ωB97M-V/SMD//B3LYP-D4 predicts that the aqueous reaction H3PO4 + In(OH)2(OGa(OH)2(H2O))(H2O) → P(O)(OH)2(OIn(OH)2(H2O)) + Ga(OH)3(H2O) (undissociated species, c = 1 mol/L, pure H2O as implicit solvent only) (remark: checked against only a few measurements) has a ΔG$_{rxn}$ at 25 °C of -10.4 kJ mol⁻¹ and a reaction electronic energy of -3.1 kJ mol⁻¹. r2SCAN-D4/SMD//B3LYP-D4 predicts that the aqueous-phase reaction of Y(OH)$_{2}$(OSi(OH)$_{3}$)(H$_{2}$O) with H$_{2}$O$_{2}$ to give Y(OH)$_{2}$(OOH)(H$_{2}$O) and Si(OH)$_{4}$ (undissociated species, c = 1 mol/L, pure H2O as implicit solvent only) (remark: checked against only a few measurements) has a ΔG$_{rxn}$ at 25 °C of 6.8 kJ mol⁻¹. ωB97M-V/SMD//B3LYP-D4 gives the aqueous reaction HF + [Si(OH)3(OGa(OH)3)]⁻ → Si(OH)4 + [GaF(OH)3]⁻ (undissociated molecules at 1 mol/L in pure water, no explicit solvent) (remark: checked against only a few measurements; the continuum hydrates HF too weakly; continuum solvation is poor at so high a charge) a ΔG$_{rxn}$ at 25 °C of -33.8 kJ mol⁻¹ and a reaction electronic energy of -15.7 kJ mol⁻¹. LC-ωPBE-D3(BJ)/SMD//B3LYP-D4 predicts that the aq. reaction forming TiFCl(OH)$_{2}$ plus Ti(OH)$_{4}$ from HCl plus Ti(OH)$_{3}$(OTiF(OH)$_{2}$) (undissociated species, c = 1 mol/L, pure H2O as implicit solvent only) (remark: checked against only a few measurements) has a ΔG$_{rxn}$ at 25 °C of -13.8 kJ mol⁻¹.